{"formula": "4H-SiC", "sg": "P63mc", "case": "vanadium incorporated on the Si sublattice, 4H structure, k site of the Si sublattice, defect charge +1, 1e20 defects per cm³, phonon-carrier scattering excluded, isotropic average", "xc": "HSE06 (partly with r2SCAN force constants) + T-matrix and Boltzmann transport", "remark": "the same calculation in r2SCAN missed its lab check on dopants that give free carriers; the defect's scattering is probably a little low; from a small supercell, whose images affect the defect strongly", "lattice thermal conductivity at 300 K (free paths limited by boundaries to 20 nm) [W/(m K)]": 26.8, "lattice thermal conductivity at 300 K (free paths limited by boundaries to 100 nm) [W/(m K)]": 61.0, "lattice thermal conductivity at 300 K (free paths limited by boundaries to 1000 nm) [W/(m K)]": 127}